Q: What does GGA-PBEsol give for monoclinic AlTaO₄ (aluminium tantalate) (No. 15) ((001)-plane biaxial strain: +2.25%, cell clamped out of plane)?
A: The strain energy is 12.05 meV atom⁻¹ and the mean in-plane stress σ_∥ (positive = tensile) is 8.722 GPa.

Q: What does GGA-PBEsol give for tetragonal AgCuIn₄ (No. 97) (uniaxially strained by +3% along [001], zero transverse strain)?
A: The frequency of the lowest Γ-point optical mode (negative values denote imaginary frequencies) is 58.71 cm^-1.

Q: What does r2SCAN+rVV10 give for trigonal Ge₂V₂Te₅ (No. 164) (0% unlike-species pairs, P3̄m1 ordering) (remark: doubtful)?
A: The near-Fermi-level density of states (DOS, window half-width ≈ 0.4 eV) is 0.649 states/eV per atom and the spin polarisation in the vicinity of the Fermi level is 59.61 %.

Q: What does GGA-PBEsol give for orthorhombic KScPb₂S₆ (No. 38)?
A: The formation energy per atom is -0.7 eV per atom.